crystal  symmetry  system  theory  remark  result
SrBaAs  P3m1, no. 156  -  r2SCAN+rVV10  -  minimum strontium–arsenic bond distance d_min 3.09 Å; minimum barium–arsenic bond distance d_min 3.21 Å
C15 Ni2Ca  Fd-3m, no. 227  (110) surface, top layer a half layer of Ni, then CaNi  DFT-r2SCAN  -  specific surface energy 1.36 J/m2
La3MnGaS7  P63  -  DFT-r2SCAN  -  net magnetization 0.00 μ_B/atom
monoclinic zirconium(IV) oxide  -  Se_O, crystallographic site 4e, x/a = 0.43, y/b = 0.17, z/c = 0.66  r2SCAN with HSE06 band edges  further charges may be stable  ZPL of the conduction-band-to-defect transition (initial charge state +2) 2.68 eV; lattice relaxation energy for electron capture by the +2 charge state 2.08 eV